First-principles data

InGaZnO4 [P2/m], Hf on Ga's site, Ga and Zn ordered in rows, charge +1, atom: Ga with 5 O at 1.87 to 2.41 Å, 3.2 Å from the defect by r²SCAN -> Ga Bader charge q (ground state) 1.92 e, Δq$_{Bader}$(Ga) relative to the pristine bulk -0.01 e
pristine Si(001)(2×1), band of the antisymmetric N-H stretch of NH2 bonded to Si (one mode per cell) at the reacting site after the step NH3(g) → NH2* + H* (at the two atoms of one dimer (bare Si and bare Si)), slab model with a cell area of 2.4 nm² by GGA-PBEsol (remark: not checked against measurements; the product may have lower forms; rough, from few k-points) -> in-plane IR intensity per cell (x + y) 86 km/mol
isolated system of one neutral boron atom and one neutral chromium atom, spin-polarized (unrestricted), lowest state found by scalar-relativistic r²SCAN -> net number of unpaired spins at a separation of 0.35 Å 1, net number of unpaired spins at a separation of 0.4 Å 1, net number of unpaired spins at a separation of 0.45 Å 1, net number of unpaired spins at a separation of 0.5 Å 1, net number of unpaired spins at a separation of 0.6 Å 3, net number of unpaired spins at a separation of 0.7 Å 3
AlHF adsorbed at the Al-terminated γ-TiAl(110) surface by RPBE//rev-vdW-DF2 (remark: the same calculation in rev-vdW-DF2 missed its lab check) -> E$_{form}$ (ref. Al(s), HF(g)) -1.86 eV
gaseous GaH3(NCMe)⁻, doublet, anion of: (acetonitrile)trihydridogallium by ωB97X-D3(BJ) -> distance between the central Ga atom and a coordinating H atom 1.609 Å, r(Ga-N) 1.985 Å, smallest H–Ga–H bond angle 112 °, ∠(H–Ga–H)_max 113 °, smallest ∠(H–Ga–N) 105 °, largest angle subtended at Ga by H and N 108 °
amorphous HfO2 with 6.7 OH per nm², reaction O-H* + Hf(NMe2)4 → O-Hf(NMe2)3* + HNMe2 (Hf(NMe2)4 = tetrakis(dimethylamido)hafnium) at a full inhibitor layer of ethanol (bound by EtOH + OH* → C2H5O* + H2O; 5.9 per nm²), 1.19 nm² cell, gas at 10 Pa by transition-state theory on optB88-vdW//r²SCAN+rVV10 (remark: not checked against measurements; a lower path may exist; from a constrained structure, not a true saddle; one patch of a glass that a learned potential made; the final products' energy is unknown; with estimated vibrations) -> lg(r$_{net}$ / s⁻¹) per site, competing pathways excluded, T = 150 °C -45.1, lg(r$_{net}$ / s⁻¹) per site, competing pathways excluded, T = 250 °C -37.5, lg(r$_{net}$ / s⁻¹) per site, competing pathways excluded, T = 350 °C -32.3
V_O in a-In-Ga-Zn-O (In:Ga:Zn = 1:1:2), Δμ = 0 relative to ½O$_2$, E$_F$ = CBM, sample 7 with 162 atoms by HSE06 (remark: a learned potential made the glass; not checked against measurements; corrected for the glass's own relaxation) -> sum of the lowest formation energy and the long-range migration barrier, charge +2 3.90 eV
gaseous Si(NMe2), name: (dimethylamido)silicon by ωB97M-V//ωB97X-D3(BJ) -> energy change on structural relaxation of the cation after vertical ionization -0.09 eV
F on O's site in amorphous In-Ga oxide (In:Ga = 1:2), at an O site originally bonded to Ga at 1.89 Å, Ga at 2.10 Å, In at 2.21 Å, In at 2.24 Å, Fermi level at the conduction band minimum, against ½F2 and ½O2 by HSE06 (remark: a learned potential made the glass; not checked against measurements; one site in one model; includes a lasting rearrangement of the glass) -> E$_{form}$, charge state -1 0.43 eV
single Ni atom on freestanding 1T-HfSe$_2$ monolayer with two Se vacancies at nearest sites on opposite faces, activated state for permeation through the membrane by r²SCAN+rVV10 (remark: the spin state depends on the k-mesh) -> Hirshfeld atomic spin moment, Ni 0.01 μ_B, total magnetic moment 2 μ_B
HBr on tetragonal MoSi$_2$(112) with Si termination by r²SCAN+rVV10//rev-vdW-DF2 (remark: the same calculation in rev-vdW-DF2 missed its lab check on binding energies) -> G$_{ads}$ (harmonic), 10 Pa, 200 °C 0.69 eV, G$_{ads}$ (harmonic), 10 Pa, 300 °C 0.89 eV, G$_{ads}$ (harmonic), 10 Pa, 400 °C 1.09 eV
gas-phase reaction Os(PF3)4 → Os(PF3)3 + PF3 by r²SCAN-D4//PBE0-D3(BJ) (remark: this method missed its lab check; a ground state's spin is unsure) -> bond dissociation enthalpy at 298 K 229.4 kJ mol⁻¹